Calculated properties

Within DFT-HSE06, Ir2 Li1 Zr1 in P4/mmm, no. 123 is found to have an elastic tensor component C33 of 221.9 GPa, an elastic tensor component C44 of 94.00 GPa, a polycrystalline Poisson's ratio ν (Hill average) of 0.344, an aggregate compressional wave velocity VP of 4.500 km s⁻¹, a transverse acoustic velocity vT in polycrystalline form of 2.197 km s⁻¹ and a Debye temperature ΘD from the average sound velocity of 298.0 K.
Ta2Os in P-3m1 was studied in DFT-PBEsol, where its elastic tensor component C33 equals 429.7 GPa, its elastic tensor component C44 equals 140.5 GPa, its polycrystalline Poisson's ratio ν (Hill average) equals 0.301, its aggregate compressional wave velocity VP equals 4.883 km s⁻¹, its transverse acoustic velocity vT in polycrystalline form equals 2.608 km s⁻¹ and its Debye temperature ΘD from the average sound velocity equals 342.9 K.